InGaZnO4 (amorphous, low density, 4.75 g/cm³), Zn atom (bonded to 4 O; to 3 O without the defect; 3.29 Å from the defect) at an O vacancy (charge +2; the missing O was bonded to 1 In and 2 Ga; nearest metals In at 2.5 Å, Ga at 2.6 Å, Ga at 2.8 Å, Zn at 3.3 Å and Zn at 3.3 Å); r²SCAN (remark: such values missed their lab check; a learned potential made the glass); quadrupole coupling C_Q of ⁶⁷Zn: 42.9 MHz; field-gradient asymmetry η: 0.07